Task: estimate the MACE-MPA-0 (machine-learned potential) result for rhombohedral vanadium gallium carbide V$_2$GaC in R3m, No. 160.
Answer: isotropic shear modulus μ (Hill approximation) 83.53 GPa, modulus of elasticity (Hill average) 214.1 GPa, single-crystal elastic constant C11 307.1 GPa, single-crystal elastic constant C12 113.8 GPa, single-crystal elastic constant C13 115.8 GPa and single-crystal elastic constant C33 197.5 GPa

Q: What does r²SCAN give for CoPS in Pca21?
A: The isotropic shear modulus μ (Hill approximation) is 138.2 GPa, the modulus of elasticity (Hill average) is 321.2 GPa, the ν$_{VRH}$ is 0.162, the longitudinal wave velocity of the polycrystalline aggregate is 8.172 km s⁻¹ and the polycrystalline transverse sound velocity is 5.188 km s⁻¹.

Q: What does PET-OMAD-S (machine-learned potential) give for rhombohedral Zr$_8$Ga$_4$BC$_3$ in R$\bar{3}$m, No. 166?
A: The isotropic shear modulus μ (Hill approximation) is 72.14 GPa, the modulus of elasticity (Hill average) is 179.9 GPa, the single-crystal elastic constant C11 is 243.7 GPa, the single-crystal elastic constant C12 is 55.97 GPa, the single-crystal elastic constant C13 is 80.47 GPa and the single-crystal elastic constant C33 is 158.6 GPa.

Task: estimate the MACE-MPA-0 (machine-learned potential) result for Hf2Zr2SO5 in P1.
Answer: isotropic shear modulus μ (Hill approximation) 51.52 GPa, modulus of elasticity (Hill average) 135.6 GPa, Γ-point frequency of the computational cell's topmost phonon branch 465.5 cm⁻¹, ν$_{VRH}$ 0.316, longitudinal wave velocity of the polycrystalline aggregate 5.056 km s⁻¹ and polycrystalline transverse sound velocity 2.622 km s⁻¹

Q: What does PBEsol give for Al2Ga2NPAs2 in C2?
A: The isotropic shear modulus μ (Hill approximation) is 51.12 GPa, the modulus of elasticity (Hill average) is 129.7 GPa, the ΔE$_{mix}$ vs. I$\bar{4}$2m Ga$_4$NPAs$_2$ and I$\bar{4}$2m Al$_4$NPAs$_2$ is -0.302 meV/atom, the ν$_{VRH}$ is 0.268, the H$_V$ (empirical estimate) is 7.719 GPa and the longitudinal wave velocity of the polycrystalline aggregate is 6.093 km s⁻¹.

Task: estimate the PET-MAD-S 1.6 (machine-learned potential) result for monoclinic Hg$_8$S$_6$TeSe in Cm, No. 8.
Answer: isotropic shear modulus μ (Hill approximation) 12.48 GPa, modulus of elasticity (Hill average) 34.55 GPa, Γ-point frequency of the computational cell's topmost phonon branch 270.8 cm⁻¹, ΔE$_{mix}$ vs. Pm Hg$_4$S$_3$Te and Pm Hg$_4$S$_3$Se 0.630 meV/atom, ν$_{VRH}$ 0.384 and longitudinal wave velocity of the polycrystalline aggregate 2.968 km s⁻¹

Q: What does PET-MAD-S 1.6 (machine-learned potential) give for rhombohedral BeCd$_3$Te$_3$Se in R3m, No. 160?
A: The isotropic shear modulus μ (Hill approximation) is 18.56 GPa, the modulus of elasticity (Hill average) is 48.88 GPa, the Γ-point frequency of the computational cell's topmost phonon branch is 412.1 cm⁻¹, the ΔE$_{mix}$ vs. P$\bar{4}$3m BeCd$_3$Se$_4$ and P$\bar{4}$3m BeCd$_3$Te$_4$ is 12.93 meV/atom, the ν$_{VRH}$ is 0.317 and the longitudinal wave velocity of the polycrystalline aggregate is 3.514 km s⁻¹.

Task: estimate the PBEsol result for monoclinic Bi$_3$AsTe$_3$ in P2$_1$/m, No. 11.
Answer: isotropic shear modulus μ (Hill approximation) 17.21 GPa, modulus of elasticity (Hill average) 43.63 GPa, ν$_{VRH}$ 0.267, longitudinal wave velocity of the polycrystalline aggregate 2.620 km s⁻¹, polycrystalline transverse sound velocity 1.477 km s⁻¹ and Debye temperature derived from elastic moduli 153.1 K

Task: estimate the Stillinger-Weber (force field) result for orthorhombic CdHg$_3$S$_2$SeTe in Amm2, No. 38.
Answer: isotropic shear modulus μ (Hill approximation) 21.53 GPa, modulus of elasticity (Hill average) 57.14 GPa, Γ-point frequency of the computational cell's topmost phonon branch 342.9 cm⁻¹, ΔE$_{mix}$ vs. Amm2 Cd$_4$S$_2$SeTe and Amm2 Hg$_4$S$_2$SeTe 10.73 meV/atom, ν$_{VRH}$ 0.327 and longitudinal wave velocity of the polycrystalline aggregate 3.374 km s⁻¹

Task: estimate the MACE-MPA-0+D3(BJ) (machine-learned potential) result for tetragonal GaAl$_4$N$_2$P$_3$ in I$\bar{4}$m2, No. 119.
Answer: isotropic shear modulus μ (Hill approximation) 40.46 GPa, modulus of elasticity (Hill average) 108.6 GPa, single-crystal elastic constant C11 153.5 GPa, single-crystal elastic constant C12 72.31 GPa, single-crystal elastic constant C13 110.6 GPa and single-crystal elastic constant C33 153.6 GPa

Q: What does r²SCAN give for CuIrS2 in P21/m?
A: The isotropic shear modulus μ (Hill approximation) is 32.67 GPa, the modulus of elasticity (Hill average) is 89.32 GPa, the ν$_{VRH}$ is 0.367, the longitudinal wave velocity of the polycrystalline aggregate is 4.641 km s⁻¹, the polycrystalline transverse sound velocity is 2.126 km s⁻¹ and the Debye temperature derived from elastic moduli is 270.3 K.

Task: estimate the MACE-MPA-0 (machine-learned potential) result for Fe3Pt6Mn2Ni in C2/m (remark: not the ground state).
Answer: isotropic shear modulus μ (Hill approximation) 75.88 GPa, modulus of elasticity (Hill average) 200.9 GPa, Γ-point frequency of the computational cell's topmost phonon branch 238.6 cm⁻¹, ΔE$_{mix}$ vs. P4/mmm FePt$_2$Ni and P4/mmm FePt$_2$Mn 12.67 meV/atom, ν$_{VRH}$ 0.324 and longitudinal wave velocity of the polycrystalline aggregate 4.455 km s⁻¹

Q: What does PBEsol+D3(BJ) give for BaSrAgSbO6 in I-4, #82?
A: The isotropic shear modulus μ (Hill approximation) is 42.26 GPa, the modulus of elasticity (Hill average) is 114.2 GPa, the Γ-point frequency of the computational cell's topmost phonon branch is 645.4 cm⁻¹, the ν$_{VRH}$ is 0.351, the longitudinal wave velocity of the polycrystalline aggregate is 5.266 km s⁻¹ and the polycrystalline transverse sound velocity is 2.521 km s⁻¹.

Task: estimate the MACE-MPA-0 (machine-learned potential) result for monoclinic Mg$_2$Cd$_2$Se$_3$Te in C2, No. 5.
Answer: isotropic shear modulus μ (Hill approximation) 14.64 GPa, modulus of elasticity (Hill average) 39.10 GPa and ν$_{VRH}$ 0.336

Task: estimate the PET-OMat-S (machine-learned potential) result for SrRh2Al2 in P4/nmm.
Answer: isotropic shear modulus μ (Hill approximation) 36.54 GPa, modulus of elasticity (Hill average) 96.33 GPa, single-crystal elastic constant C11 146.8 GPa, single-crystal elastic constant C12 59.08 GPa, single-crystal elastic constant C13 66.38 GPa and single-crystal elastic constant C33 120.1 GPa

Q: What does PET-OMAD-S (machine-learned potential) give for Ba3ZnHgP4 in Cm?
A: The isotropic shear modulus μ (Hill approximation) is 27.48 GPa, the modulus of elasticity (Hill average) is 68.66 GPa, the Γ-point frequency of the computational cell's topmost phonon branch is 404.5 cm⁻¹, the ΔE$_{mix}$ vs. C2/m Ba$_3$Zn$_2$P$_4$ and C2/m Ba$_3$Hg$_2$P$_4$ is 9.595 meV/atom, the ν$_{VRH}$ is 0.250 and the longitudinal wave velocity of the polycrystalline aggregate is 3.794 km s⁻¹.

Q: What does r²SCAN give for MnGaIn in Amm2 (remark: doubtful)?
A: The isotropic shear modulus μ (Hill approximation) is 34.47 GPa, the modulus of elasticity (Hill average) is 84.89 GPa, the ν$_{VRH}$ is 0.231, the longitudinal wave velocity of the polycrystalline aggregate is 3.832 km s⁻¹, the polycrystalline transverse sound velocity is 2.266 km s⁻¹ and the Debye temperature derived from elastic moduli is 276.5 K.

Q: What does PET-OMat-S (machine-learned potential) give for trigonal magnesium lead tin sulfide MgPbSnS$_3$ in P3m1, No. 156?
A: The isotropic shear modulus μ (Hill approximation) is 28.65 GPa, the modulus of elasticity (Hill average) is 73.77 GPa, the single-crystal elastic constant C11 is 85.91 GPa, the single-crystal elastic constant C12 is 36.41 GPa, the single-crystal elastic constant C13 is 45.06 GPa and the single-crystal elastic constant C33 is 99.24 GPa.

Task: estimate the PET-OMat-S+D3(BJ) (machine-learned potential) result for monoclinic barium copper bismuth telluride BaCuBiTe$_3$ in P2$_1$/m, No. 11.
Answer: isotropic shear modulus μ (Hill approximation) 18.92 GPa, modulus of elasticity (Hill average) 47.42 GPa, ν$_{VRH}$ 0.253, longitudinal wave velocity of the polycrystalline aggregate 2.912 km s⁻¹, polycrystalline transverse sound velocity 1.674 km s⁻¹ and Debye temperature derived from elastic moduli 173.5 K

Q: What does PET-OMat-S (machine-learned potential) give for InAl2P2Sb in Imm2?
A: The isotropic shear modulus μ (Hill approximation) is 29.21 GPa, the modulus of elasticity (Hill average) is 75.58 GPa, the ν$_{VRH}$ is 0.294, the H$_V$ (empirical estimate) is 4.411 GPa, the longitudinal wave velocity of the polycrystalline aggregate is 5.099 km s⁻¹ and the polycrystalline transverse sound velocity is 2.756 km s⁻¹.

Q: What does PET-MAD-S 1.6 (machine-learned potential) give for YRuRhSn in F-43m?
A: The isotropic shear modulus μ (Hill approximation) is 70.18 GPa, the modulus of elasticity (Hill average) is 181.5 GPa, the single-crystal elastic constant C11 is 239.9 GPa, the single-crystal elastic constant C12 is 99.76 GPa, the single-crystal elastic constant C44 is 70.25 GPa and the ν$_{VRH}$ is 0.293.

Q: What does rVV10 give for monoclinic ZrPt$_4$S$_5$Se$_5$ in Cm, No. 8?
A: The isotropic shear modulus μ (Hill approximation) is 24.24 GPa, the modulus of elasticity (Hill average) is 61.39 GPa and the ν$_{VRH}$ is 0.266.

Task: estimate the PET-OMat-S (machine-learned potential) result for cubic Ag-In-Au compound Ag$_{12}$In$_3$Au in Im$\bar{3}$m, No. 229.
Answer: isotropic shear modulus μ (Hill approximation) 18.93 GPa, modulus of elasticity (Hill average) 52.75 GPa, Γ-point frequency of the computational cell's topmost phonon branch 140.8 cm⁻¹, ΔE$_{mix}$ vs. Pm$\bar{3}$m Ag$_3$In and Pm$\bar{3}$m Ag$_3$Au -7.403 meV/atom, ν$_{VRH}$ 0.394 and longitudinal wave velocity of the polycrystalline aggregate 3.254 km s⁻¹

Q: What does PBEsol give for monoclinic K$_2$MgZrSe$_3$S in Pm, No. 6?
A: The isotropic shear modulus μ (Hill approximation) is 25.31 GPa, the modulus of elasticity (Hill average) is 63.52 GPa, the Γ-point frequency of the computational cell's topmost phonon branch is 280.6 cm⁻¹, the ΔE$_{mix}$ vs. P2/m K$_2$MgZrS$_4$ and P2/m K$_2$MgZrSe$_4$ is 0.948 meV/atom, the ν$_{VRH}$ is 0.255 and the longitudinal wave velocity of the polycrystalline aggregate is 4.459 km s⁻¹.